{"compound": "half-Heusler LiCdP", "space_group": "F-43m", "method": "r2SCANh", "energy of formation [eV/atom]": -0.59}
{"compound": "EuTa2O6", "space_group": "P-31m", "method": "DFT-r2SCAN", "energy of formation [eV/atom]": -3.23}
{"compound": "Ni3Be4", "space_group": "R-3", "method": "DFT-r2SCAN", "energy of formation [eV/atom]": -0.39}
{"compound": "spinel MnSc2Se4", "method": "DFT-r2SCAN", "energy of formation [eV/atom]": -1.68}
{"compound": "Ta3As2O10F", "space_group": "R3", "method": "r2SCAN+rVV10", "energy of formation [eV/atom]": -2.52}
{"compound": "K9Pb", "space_group": "P-6m2", "method": "DFT-r2SCAN", "energy of formation [eV/atom]": -0.03}
{"compound": "KWF7", "space_group": "R3m", "method": "DFT-HSE06", "energy of formation [eV/atom]": -2.84}
{"compound": "NaVCl3", "space_group": "Cmcm", "method": "DFT-PBE", "energy of formation [eV/atom]": -1.40}
{"compound": "SiOI2", "space_group": "Cmc2_1", "method": "r2SCAN+rVV10", "energy of formation [eV/atom]": -1.32}
{"compound": "PtPb4", "space_group": "P4/nbm", "method": "DFT-PBE", "energy of formation [eV/atom]": -0.12}
{"compound": "TiRuSi", "space_group": "Ima2", "method": "DFT-r2SCAN", "energy of formation [eV/atom]": -0.92}
{"compound": "ruthenium disulfide", "space_group": "I-4m2", "expt.": "RuS2 (laurite, Pa-3): formation enthalpy -47.7 kcal/mol", "method": "DFT-r2SCAN", "energy of formation [eV/atom]": -0.43}
{"compound": "Mo4CrB14", "space_group": "R-3m", "system": "no spin", "method": "DFT-PBE", "energy of formation [eV/atom]": -0.30}
{"compound": "Mn2PdTe3", "space_group": "P-6m2", "method": "r2SCAN+rVV10", "energy of formation [eV/atom]": -0.45}
{"compound": "S2O3Cl4", "space_group": "P-1", "method": "r2SCAN+D4", "energy of formation [eV/atom]": -0.71}
{"compound": "OsPt4InSi", "space_group": "P4/mmm", "method": "DFT-r2SCAN", "energy of formation [eV/atom]": -0.25}